According to r2SCAN molecular dynamics, one impact of a neutral 50 eV Ar atom on chlorinated m-HfO$_2$($\bar{1}$11) with 2.3 singly coordinated and 6.9 bridging Cl per nm² (incident along the normal, aimed at a point 0.1 Å from the middle of the widest gap between the top atoms, on a line that passes 0.14 Å from O 0.6 Å below the top and 1.89 Å from Hf 0.1 Å below the top, slab at 0 K) (remark: not checked against measurements; the slab is thin for this impact; one trajectory, not a mean) has a relaxed depth of the Ar that stays (below the host's highest atom, negative above it) of 0.9 Å, a distance from the Ar that stays to the nearest O atom (after relaxing) of 2.46 Å, a number of the slab's bonds left broken (between the atoms that remain, after relaxing) of 12 and a number of new bonds in the slab (between the atoms that remain, after relaxing) of 10.

At the r2SCAN molecular dynamics level, one impact of a neutral 50 eV Ar atom on bare α-quartz SiO2(0001), closed by siloxane bridges (incident along the normal, on a line that passes 1.66 Å from O at the top and 1.59 Å from O 0.2 Å below the top, slab at 0 K) (remark: not checked against measurements; a longer run might end differently; one trajectory, not a mean) shows a relaxed depth of the Ar that stays (below the host's highest atom, negative above it) of 1.7 Å, a distance from the Ar that stays to the nearest O atom (after relaxing) of 2.63 Å and a number of the slab's bonds left broken (between the atoms that remain, after relaxing) of 0.00.